Simulation summary

Within r²SCAN+rVV10, MeOH adsorbed on aminated monoclinic HfO2(001), with 3.8 bridging NH2 and 3.8 bridging OH per nm² (non-dissociative adsorption, θ = 0.95 nm⁻²) (remark: the surface is metastable, as it has a lower form) is found to have a shortest adsorbate–surface O–Hf distance of 2.39 Å, a r<sub>min</sub>(H···O), hydrogen bond O–H···O with adsorbate as H donor of 1.82 Å, a largest O-H bond length change, adsorbed minus free molecule of 0.028 Å, a largest C-O bond length change, adsorbed minus free molecule of 0.007 Å and a largest C-H bond length change, adsorbed minus free molecule of -0.007 Å.